Computed values

AuNa₂Sb (space group Cmcm, orthorhombic) by HSE06 with spin-orbit coupling → HSE06 band-gap energy (SOC included) 0.51 eV, VBM spin splitting (HSE06) 0.000 meV, VBM Rashba splitting coefficient calculated with HSE06 0.00 eV Å, HSE06 spin-splitting energy ΔE at the CBM 0.000 meV, Rashba spin-orbit coupling parameter at the bottom of the conduction band in HSE06 0.00 eV Å, ΔE_valley (VBM, HSE06) 0.000 meV
InCsBr₄ (space group I-4, tetragonal) by HSE06 with spin-orbit coupling → HSE06 band-gap energy (SOC included) 4.13 eV, HSE06 valence-band split-off energy 0.549 eV, VBM spin splitting (HSE06) 2 meV, VBM Rashba splitting coefficient calculated with HSE06 0.06 eV Å, uniaxial share of the spin texture around the valence band maximum, calculated with HSE06 50 %, overall weight of one spin axis in the VB-edge spin texture with the HSE06 hybrid functional 50 %
HgLiCsCl₄ (space group I-4, tetragonal) by HSE06 with spin-orbit coupling → HSE06 band-gap energy (SOC included) 4.73 eV, VBM spin splitting (HSE06) 13 meV, VBM Rashba splitting coefficient calculated with HSE06 0.12 eV Å, uniaxial share of the spin texture around the valence band maximum, calculated with HSE06 92 %, overall weight of one spin axis in the VB-edge spin texture with the HSE06 hybrid functional 50 %, HSE06 spin-splitting energy ΔE at the CBM 0.000 meV